Calculations on Ce on In's site in ZnInGaO4 (space group R3m) (ordered model, charge +1, no free-carrier scattering, 1e20 defects/cm³, 300 K, relaxation-time approximation) with r2SCAN + T-matrix and Boltzmann transport (remark: this method missed its lab check on dopants that give free carriers; the defect's scattering is probably a little low; the real, disordered material conducts heat much less well) yield a phonon frequency (below which 50% of the heat is carried) of 1.7 THz and a phonon mean free path (below which 50% of the heat is carried) of 190 nm.
With HSE06 (partly with r2SCAN force constants) + T-matrix and Boltzmann transport, we obtain for a vanadium-for-Al substitution in corundum (Al2O3) (neutral, 2 unpaired electrons, 1e20 defects/cm³, 300 K, relaxation-time approximation) (remark: the same calculation in r2SCAN missed its lab check; leaves out scattering by the defect's spin or reorientation) a phonon frequency (below which 50% of the heat is carried) of 4.6 THz and a phonon mean free path (below which 50% of the heat is carried) of 53 nm.
Calculations on Si on Se's site in zinc-blende ZnSe (space group F-43m) (neutral, 2 unpaired electrons, 1e20 defects/cm³, 300 K, relaxation-time approximation) with r2SCAN + T-matrix and Boltzmann transport (remark: this method missed its lab check; leaves out scattering by the defect's spin or reorientation; rough, as its electronic state depends on the k-points) yield a phonon frequency (below which 50% of the heat is carried) of 1.9 THz and a phonon mean free path (below which 50% of the heat is carried) of 48 nm.
Calculations on the point defect Sr_{Ga} in β-Ga2O3 (space group C2/m) (octahedral Ga site, charge -1, no free-carrier scattering, 1e20 defects/cm³, 300 K, relaxation-time approximation) with r2SCAN + T-matrix and Boltzmann transport (remark: this method missed its lab check on dopants that give free carriers; the defect's scattering is probably a little low) yield a phonon frequency (below which 50% of the heat is carried) of 2.1 THz and a phonon mean free path (below which 50% of the heat is carried) of 61 nm.
Calculations on the point defect B_{N} in hexagonal GaN (charge -1, 1 unpaired electron, no free-carrier scattering, 1e20 defects/cm³, 300 K, relaxation-time approximation) with PBEsol (partly with r2SCAN force constants) + T-matrix and Boltzmann transport (remark: the same calculation in r2SCAN missed its lab check on dopants that give free carriers; the defect's scattering is probably a little low; leaves out scattering by the defect's spin or reorientation; the change in the bonds probably reaches beyond the atoms calculated; from a small supercell, whose images affect the defect strongly) yield a phonon frequency (below which 50% of the heat is carried) of 2.5 THz and a phonon mean free path (below which 50% of the heat is carried) of 160 nm.
With HSE06 (partly with r2SCAN force constants) + T-matrix and Boltzmann transport, we obtain for the point defect F_{C} in 3C-SiC (charge +2, 1 unpaired electron, no free-carrier scattering, 1e20 defects/cm³, 300 K, relaxation-time approximation) (remark: the same calculation in r2SCAN missed its lab check on dopants that give free carriers; the defect's scattering is probably a little low; leaves out scattering by the defect's spin or reorientation; may not be converged in the phonon mesh; from a small supercell, whose images affect the defect strongly; rough, as an atom is too loosely held to be harmonic) a phonon frequency (below which 50% of the heat is carried) of 4.5 THz and a phonon mean free path (below which 50% of the heat is carried) of 250 nm.
Calculations on the point defect Ir_{In} in bixbyite In2O3 (S6-symmetric In site, charge +1, 1 unpaired electron, no free-carrier scattering, 1e20 defects/cm³, 300 K, relaxation-time approximation) with r2SCAN + T-matrix and Boltzmann transport (remark: this method missed its lab check on dopants that give free carriers; the defect's scattering is probably a little low; leaves out scattering by the defect's spin or reorientation) yield a phonon frequency (below which 50% of the heat is carried) of 1.5 THz and a phonon mean free path (below which 50% of the heat is carried) of 120 nm.
With HSE06 (partly with r2SCAN force constants) + T-matrix and Boltzmann transport, we obtain for the point defect B_{i} in cubic GaP (charge +1, no free-carrier scattering, 1e20 defects/cm³, 300 K, relaxation-time approximation) (remark: the same calculation in r2SCAN missed its lab check on dopants that give free carriers; the defect's scattering is probably a little low; from a small supercell, whose images affect the defect strongly) a phonon frequency (below which 50% of the heat is carried) of 1.3 THz and a phonon mean free path (below which 50% of the heat is carried) of 300 nm.
With HSE06 (partly with r2SCAN force constants) + T-matrix and Boltzmann transport, we obtain for the point defect N_{i} in zinc-blende GeSi (ordered model, charge +1, no free-carrier scattering, 1e20 defects/cm³, 300 K, relaxation-time approximation) (remark: the same calculation in r2SCAN missed its lab check on dopants that give free carriers; rough, as its electronic state depends on the k-points; the real, disordered material conducts heat much less well) a phonon frequency (below which 50% of the heat is carried) of 1.4 THz and a phonon mean free path (below which 50% of the heat is carried) of 240 nm.
With PBEsol (partly with r2SCAN force constants) + T-matrix and Boltzmann transport, we obtain for the point defect Pd_{Al} in 2H-AlN (charge -3, no free-carrier scattering, 1e20 defects/cm³, 300 K, relaxation-time approximation) (remark: the same calculation in r2SCAN missed its lab check on dopants that give free carriers; the defect's scattering is probably a little low; from a small supercell, whose images affect the defect strongly; rough, as an atom is too loosely held to be harmonic) a phonon frequency (below which 50% of the heat is carried) of 3.9 THz and a phonon mean free path (below which 50% of the heat is carried) of 140 nm.
With HSE06 (partly with r2SCAN force constants) + T-matrix and Boltzmann transport, we obtain for the point defect P_{i} in alpha-Ge (charge -1, no free-carrier scattering, 1e20 defects/cm³, 300 K, relaxation-time approximation) (remark: the same calculation in r2SCAN missed its lab check on dopants that give free carriers; rough, as its electronic state depends on the k-points; rough, as an atom is too loosely held to be harmonic) a phonon frequency (below which 50% of the heat is carried) of 0.96 THz and a phonon mean free path (below which 50% of the heat is carried) of 1200 nm.
Calculations on the point defect I_{C} in diamond (C) (charge +2, 1 unpaired electron, no free-carrier scattering, 1e20 defects/cm³, 300 K, relaxation-time approximation) with HSE06 (partly with r2SCAN force constants) + T-matrix and Boltzmann transport (remark: the same calculation in r2SCAN missed its lab check on dopants that give free carriers; leaves out scattering by the defect's spin or reorientation; from a small supercell, whose images affect the defect strongly) yield a phonon frequency (below which 50% of the heat is carried) of 13 THz and a phonon mean free path (below which 50% of the heat is carried) of 81 nm.